| Crystal | Symmetry | Case | Method | Cell volume per atom [Å3/atom] |
|---|---|---|---|---|
| SrLa | R-3m | - | DFT-PBEsol | 41.1 |
| AuCuSn2 | R-3 | -1% biaxial strain in the (0001) plane | PET-MAD-S 1.6 (machine-learned potential) | 20.6 |